First-principles data

At the r2SCAN+rVV10 level, P2/c MgWO4(110) on P41212 SiO2(001), fit 2 shows an interfacial work of separation of 1.93 J m⁻², a shortest interatomic distance across the interface of 1.62 Å and an interfacial dipole energy of -0.169 eV. According to r2SCAN+rVV10, a film of tetragonal Na₂HgO₂(001) on cubic Rb₂SnCl₆(100) has an interfacial work of separation of 0.183 J m⁻², a shortest interatomic distance across the interface of 2.81 Å and an interfacial dipole energy of -0.214 eV. According to r2SCAN+rVV10, a film of cubic BaZrO₃(100) on cubic BaF₂(110), fit 2 has an interfacial work of separation of 1.40 J m⁻², a shortest interatomic distance across the interface of 2.11 Å and an interfacial dipole energy of 0.499 eV. At the r2SCAN+rVV10 level, a film of CsCl-type NdZn(110) on cubic LaZn(110) shows an interfacial work of separation of 2.07 J m⁻², a shortest interatomic distance across the interface of 3.18 Å and a V_CPD of 0.165 eV. According to r2SCAN+rVV10, a film of fcc Rh(111) on orthorhombic InBr(010), fit 2 (remark: this method failed a lab check: work of separation) has an interfacial work of separation of 1.41 J m⁻². At the r2SCAN+rVV10 level, a film of rock-salt NdSb(100) on tetragonal AlInAs₂(100) [zincblende (110)] (remark: this method failed a lab check: work of separation) shows an interfacial work of separation of 0.610 J m⁻². At the r2SCAN+rVV10 level, a film of fcc Al(110) on monoclinic HfZrO₄(001) [ferroelectric hafnia (100)], fit 4 (remark: this method failed a lab check: work of separation) shows an interfacial work of separation of 1.23 J m⁻². At the r2SCAN+rVV10 level, a film of hexagonal NbSe₂(0001) on β-TeO₃(11-20) (remark: this method failed a lab check: work of separation) shows an interfacial work of separation of 0.646 J m⁻². At the r2SCAN+rVV10 level, a film of L12 CuAu₃(110) on bcc W(110) shows an interfacial work of separation of 3.96 J m⁻², a shortest interatomic distance across the interface of 2.61 Å and a V_CPD of -0.262 eV. At the r2SCAN+rVV10 level, a film of cubic LiBr(100) on orthorhombic Rb₂S₃(110) shows an interfacial work of separation of 0.220 J m⁻², a shortest interatomic distance across the interface of 2.45 Å and an interfacial dipole energy of 0.873 eV. According to r2SCAN+rVV10, a film of MAX-phase Zr₂InN(0001) on fcc Cu(110), fit 3 has an interfacial work of separation of 3.79 J m⁻², a shortest interatomic distance across the interface of 2.49 Å and a V_CPD of 0.0372 eV. At the r2SCAN+rVV10 level, Fm-3m Rb2O(111) on P-3m1 MgBr2(0001), fit 2 shows an interfacial work of separation of 0.155 J m⁻², a shortest interatomic distance across the interface of 3.47 Å and an interfacial dipole energy of -0.648 eV. At the r2SCAN+rVV10 level, P42/mnm MgF2(110) on R3m KNO3(11-20) shows an interfacial work of separation of 0.804 J m⁻², a shortest interatomic distance across the interface of 2.13 Å and an interfacial dipole energy of 1.66 eV. At the r2SCAN+rVV10 level, a film of hexagonal ZnO(10-10) on rhombohedral AgScO₂(11-20), fit 3 shows an interfacial work of separation of 1.90 J m⁻², a shortest interatomic distance across the interface of 1.98 Å and an interfacial dipole energy of 1.27 eV. At the r2SCAN+rVV10 level, a film of tetragonal Ta₂Si(112) on fcc Ag(111) shows an interfacial work of separation of 2.67 J m⁻², a shortest interatomic distance across the interface of 2.56 Å and a V_CPD of -0.366 eV. At the r2SCAN+rVV10 level, a film of cubic SrTiO₃(100) on orthorhombic BaTiO₃(100) shows an interfacial work of separation of 2.97 J m⁻², a shortest interatomic distance across the interface of 1.92 Å and an interfacial dipole energy of -2.76 eV. According to r2SCAN+rVV10, a film of TiSi₂(111) (Fddd) on cubic TiC(100) has an interfacial work of separation of 2.07 J m⁻², a shortest interatomic distance across the interface of 1.81 Å and a V_CPD of -0.0569 eV. At the r2SCAN+rVV10 level, P63/mmc C(0001) on Fm-3m Au(111) shows an interfacial work of separation of 0.506 J m⁻², a shortest interatomic distance across the interface of 3.43 Å and a V_CPD of -0.752 eV. According to r2SCAN+rVV10, R3m InSe(0001) on I-42d AgInS2(101) has an interfacial work of separation of 0.232 J m⁻², a shortest interatomic distance across the interface of 3.24 Å and an interfacial dipole energy of -0.185 eV. At the r2SCAN+rVV10 level, Fm-3m TaC(100) on Imm2 SrSi6N8(100) (remark: this method failed a lab check: work of separation) shows an interfacial work of separation of 1.76 J m⁻². At the r2SCAN+rVV10 level, the Cu(111)/orthorhombic perovskite-type SrHfO₃(001) interface (remark: this method failed a lab check: a work of adhesion's change between two substrates) shows an interfacial work of separation of 1.17 J m⁻², a metal–substrate work of adhesion Wa (not exceeding 2σ_metal) of 1.17 J m⁻² and an angle of contact of 112 degrees. According to r2SCAN+rVV10, a film of WC-type MoP(10-10) on orthorhombic Ca₃SiO(001) (remark: this method failed a lab check: work of separation) has an interfacial work of separation of 1.56 J m⁻². According to r2SCAN+rVV10, C2/m Zn2V2O7(110) on I41/a BaMoO4(101) has an interfacial work of separation of 0.657 J m⁻², a shortest interatomic distance across the interface of 1.95 Å and an interfacial dipole energy of 2.04 eV. According to r2SCAN+rVV10, a film of fluorite CaF₂(111) on hexagonal WSe₂(0001) has an interfacial work of separation of 0.250 J m⁻², a shortest interatomic distance across the interface of 3.07 Å and an interfacial dipole energy of 0.183 eV.